Calculated properties

Be2PoTe (Pmc21) was studied in HSE06 with spin-orbit coupling, where its excess of the least direct gap over the band gap by HSE06 with spin-orbit coupling equals 0.24 eV and its narrowing of HSE06's band gap by spin-orbit coupling equals 0.62 eV. Cu2GaBTe4 (I-4) was studied in HSE06 with spin-orbit coupling, where its excess of the least direct gap over the band gap by HSE06 with spin-orbit coupling equals 0.36 eV and its narrowing of HSE06's band gap by spin-orbit coupling equals 0.23 eV. BiBO3 (P2_1/c) was studied in HSE06 with spin-orbit coupling, where its excess of the least direct gap over the band gap by HSE06 with spin-orbit coupling equals 0.09 eV and its narrowing of HSE06's band gap by spin-orbit coupling equals 0.48 eV. Within HSE06 with spin-orbit coupling, HgBe2Te3 (Cmc2_1) is found to have an excess of the least direct gap over the band gap by HSE06 with spin-orbit coupling of 0.22 eV and a narrowing of HSE06's band gap by spin-orbit coupling of 0.32 eV. CuZn2InTe2Se2 (C2) was studied in HSE06 with spin-orbit coupling, where its excess of the least direct gap over the band gap by HSE06 with spin-orbit coupling equals 0.00 eV and its narrowing of HSE06's band gap by spin-orbit coupling equals 0.17 eV. Within HSE06 with spin-orbit coupling, Na2AgSb (Cmcm) is found to have an excess of the least direct gap over the band gap by HSE06 with spin-orbit coupling of 0.11 eV and a narrowing of HSE06's band gap by spin-orbit coupling of 0.06 eV. Within HSE06 with spin-orbit coupling, vacancy-ordered double perovskite Cs2TiI6 is found to have an excess of the least direct gap over the band gap by HSE06 with spin-orbit coupling of 0.05 eV and a narrowing of HSE06's band gap by spin-orbit coupling of 0.16 eV. PdSeS (P21) was studied in HSE06 with spin-orbit coupling, where its excess of the least direct gap over the band gap by HSE06 with spin-orbit coupling equals 0.27 eV and its narrowing of HSE06's band gap by spin-orbit coupling equals 0.02 eV. Sr4Bi2O (I4mm) was studied in HSE06 with spin-orbit coupling, where its excess of the least direct gap over the band gap by HSE06 with spin-orbit coupling equals 0.16 eV and its narrowing of HSE06's band gap by spin-orbit coupling equals 0.56 eV. skippenite (Bi2TeSe2) (R-3m) was studied in HSE06 with spin-orbit coupling, where its excess of the least direct gap over the band gap by HSE06 with spin-orbit coupling equals 0.00 eV and its narrowing of HSE06's band gap by spin-orbit coupling equals 1.01 eV. PdSiS (Pca2_1) was studied in HSE06 with spin-orbit coupling, where its excess of the least direct gap over the band gap by HSE06 with spin-orbit coupling equals 0.42 eV and its narrowing of HSE06's band gap by spin-orbit coupling equals 0.02 eV. Al3BC3 (R3c) was studied in HSE06 with spin-orbit coupling, where its excess of the least direct gap over the band gap by HSE06 with spin-orbit coupling equals 0.43 eV and its narrowing of HSE06's band gap by spin-orbit coupling equals 0.00 eV. Ga4AsP3 (P-43m) was studied in HSE06 with spin-orbit coupling, where its excess of the least direct gap over the band gap by HSE06 with spin-orbit coupling equals 0.00 eV and its narrowing of HSE06's band gap by spin-orbit coupling equals 0.06 eV. Cu2Se (P4_32_12) was studied in HSE06 with spin-orbit coupling, where its excess of the least direct gap over the band gap by HSE06 with spin-orbit coupling equals 0.27 eV and its narrowing of HSE06's band gap by spin-orbit coupling equals 0.03 eV. GaB4As5 (I-4) was studied in HSE06 with spin-orbit coupling, where its excess of the least direct gap over the band gap by HSE06 with spin-orbit coupling equals 0.93 eV and its narrowing of HSE06's band gap by spin-orbit coupling equals 0.09 eV. Within HSE06 with spin-orbit coupling, LiIn2Al2As3Se2 (I-4m2) is found to have an excess of the least direct gap over the band gap by HSE06 with spin-orbit coupling of 0.00 eV and a narrowing of HSE06's band gap by spin-orbit coupling of 0.10 eV.